First-principles data

r²SCAN gives a freestanding (111) thin film (t = 2.37 nm) of Ag (metallic silver) (Fm-3m) ([1-21] transport, 10 ML slab, 300 K) (remark: not checked against measurements) a ballistic electrical conductance per unit width with a rigid -0.2 eV shift of the Fermi level of 25.3 G₀/nm, a ballistic electrical conductance per unit width with a rigid -0.1 eV shift of the Fermi level of 25.7 G₀/nm, a ballistic electrical conductance per unit width with a rigid +0.1 eV shift of the Fermi level of 26.0 G₀/nm and a ballistic electrical conductance per unit width with a rigid +0.2 eV shift of the Fermi level of 26.4 G₀/nm.

scalar-relativistic r2SCAN predicts that an isolated system of one neutral germanium atom and one neutral niobium atom (pair potential normalized to the Coulomb repulsion of the bare nuclei, lowest electronic state obtained) (remark: not checked against measurements) has a Coulomb screening function at an internuclear distance of 0.7 Å of 0.0228, a Coulomb screening function at an internuclear distance of 0.8 Å of 0.0156, a Coulomb screening function at an internuclear distance of 0.9 Å of 0.0111, a Coulomb screening function at an internuclear distance of 1 Å of 0.00793, a Coulomb screening function at an internuclear distance of 1.1 Å of 0.00566 and a Coulomb screening function at an internuclear distance of 1.2 Å of 0.00398.

ωB97M(2)//PBE0-D3(BJ) gives the gas-phase reaction ScCl2(OSiMe3) → ScCl2 + OSiMe3 (remark: not checked against measurements) a BDE at 298 K of 564.8 kJ mol⁻¹.

r2SCAN+rVV10 gives a parallel bilayer of BN with its upper layer shifted 5/12 of the cell's long diagonal from Ab Ab stacking (at +4% biaxial strain, sites lettered from the bottom, anions in capitals, Ab Bc is at 1/3) (remark: not checked against measurements) an energy relative to Ab Bc stacking of 2.97 meV per unit cell, a d_int (distance between the layers' facing atomic planes) of 3.319 Å and a potential step ΔV (upper minus lower vacuum) of 96.1 mV.

rev-vdW-DF2 predicts that Yb(C5H5)3(s) (P212121 molecular crystal, primitive cell of 4 formula units) (remark: this method missed its lab check on differences between like compounds; melting and decomposition are ignored; this method overstates metal-organics' vapor pressures, on average over tenfold; this functional's sublimation energies depend on the pseudopotentials) has a log10 of the vapor pressure in Pa at 25 °C of -4.6, a log10 of the vapor pressure in Pa at 125 °C of 0.4, a log10 of the vapor pressure in Pa at 175 °C of 2.1, a log10 of the vapor pressure in Pa at 225 °C of 3.4 and an equilibrium sublimation temperature at p = 1 Torr of 449 K.

PBE0-D3(BJ)/SMD//B3LYP-D4 gives the hydrolytic splitting of the silicon–oxygen bond of Si(OCH2CH3)3-OCH2CH3 with water as solvent (3 additional explicit water molecules, pure water, associative mechanism) (remark: this method missed its lab check) a ΔG‡ at 25 °C (maximum rise in G from the reactants or any prior minimum) of 98.9 kJ mol⁻¹ and a log10 of the Eyring rate constant per bond (s⁻¹) in pure water at 25 °C of -4.5.

r2SCAN+rVV10 predicts that Zr-doped tetragonal HfO2 (P42/nmc) with 75% of the cation sites substituted (fully relaxed, single Zr24Hf8O64 SQS) (remark: this method missed its lab check) has a ΔE vs. Pca2_1 of 40.2 meV per formula unit.

HSE06 on r2SCAN geometries predicts that an In atom (bonded to 5 O; 3.34 Å from the defect) at an O vacancy holding one H (charge +1; as H on metal; the missing O was bonded to 2 In and 1 Ga; nearest metals Ga at 1.7 Å, In at 2.1 Å, In at 3.3 Å, In at 3.5 Å and Ga at 3.6 Å) in amorphous indium gallium zinc oxide with an atomic ratio of In:Ga:Zn = 2:3:1 (remark: such values missed their lab check, which had only other elements; a learned potential made the glass) has a C_Q(¹¹⁵In) of 367 MHz.

r2SCAN + T-matrix and Boltzmann transport predicts that boron in an interstitial position in C (carbon) (Fd-3m) (-1 charge state, 1 × 10²⁰ defects per cm³, at 300 K within the relaxation time approximation, excluding scattering by free carriers) (remark: this method missed its lab check on dopants that give free carriers) has a phonon frequency at 50% thermal conductivity accumulation of 5.9 THz and a phonon mean free path at 50% cumulative thermal conductivity of 1700 nm.

r²SCAN gives an O atom (bonded to 3 In; 3.98 Å from the defect) at an O vacancy (charge +2; the missing O was bonded to 3 In and 1 Zn; nearest metals Zn at 2.1 Å, In at 2.5 Å, In at 2.8 Å, In at 2.9 Å and Zn at 3.2 Å) in amorphous In-Ga-Zn oxide (In:Ga:Zn = 5:1:3) (remark: such values missed their lab check; a learned potential made the glass; includes a lasting rearrangement of the glass) a ¹⁷O quadrupolar coupling constant C_Q of 4.82 MHz and a quadrupole asymmetry parameter η of 0.32.

r2SCAN-D4//ωB97X-D3(BJ) gives the reaction CH2FCl(g) → CH2F(g) + Cl(g) (remark: not checked against measurements) a bond dissociation energy at 0 K of 3.47 eV.

LAK on r2SCAN geometries predicts that a Zn atom (bonded to 4 O; 3.28 Å from the defect) at an O vacancy holding one H (charge -1; as H on metal; the missing O was bonded to 4 Zn; nearest metals Zn at 1.8 Å, Zn at 1.9 Å, Zn at 2.1 Å, Zn at 2.7 Å and Zn at 3.1 Å) in amorphous ternary oxide containing indium and zinc in a mole ratio of 1 to 5 (remark: such values missed their lab check; a learned potential made the glass; it may ionize in a larger cell; metals trap two of the electrons, and in HSE06 such forms are almost never as stable as charge +1) has a ⁶⁷Zn C_Q of -18.4 MHz.

rev-vdW-DF2 predicts that AlI2 adsorbed on Mo(111) has a minimum bond length from adsorbed-species aluminum to surface molybdenum of 2.65 Å, a minimum bond length from adsorbed-species iodine to surface molybdenum of 2.76 Å and a longest aluminum-iodine bond length in the adsorbate of 2.88 Å.

PBEsol ΔSCF on r2SCAN+rVV10 geometries predicts that a surface Ti atom (bonded to 5 O, and to O of the adsorbate; 0.7 Å below the adsorbate-free surface's top heavy atom) beside the adsorbed product of the step MoO2Cl2 → MoO2Cl* + Cl* on clean (101) face of TiO2 in the anatase structure (adsorbed at an areal density of 0.86/nm²) (remark: its lab check passed, but had no case like this; its calibration, in a metal, may not carry over; the product may have lower forms; less sure for a transition metal in a compound) has a Ti 2p3/2 binding energy (referenced to the vacuum level of the adsorbate-free surface, calibrated to one measured line) of 462.95 eV.

B2GP-PLYP-D3(BJ)//ωB97X-D3(BJ) gives electron-impact ion-pair formation from gas-phase SnH2(CO) giving SnH(CO)⁺ and H⁻ (remark: not checked against measurements) a thermochemical threshold at 0 K of 8.98 eV.

HISS gives interstitial nitrogen in GaN (gallium mononitride) (spin magnetic moments of 2 and 1 μB in charge states +1 and 0, respectively) (remark: such values missed their lab check) a vertical emission energy for recombination of a conduction band electron with the defect in charge state +1 of 0.75 eV, a Franck-Condon photoionization energy for electron release from charge 0 of 2.73 eV, a vertical emission energy for radiative hole capture at charge state 0 of 1.33 eV and a vertical optical transition energy for hole ionization at q = +1 of 3.31 eV.